Simulation summary

Calculations on Hf2Zr3Si2N3 (space group Immm) with GGA-PBEsol yield a ΔHf of -1.1 eV/atom. With PBE+D3(BJ), we obtain for an atomically thin sheet of NbW2S5Se (space group Cm) (1L) a ΔHf of -0.8 eV/atom.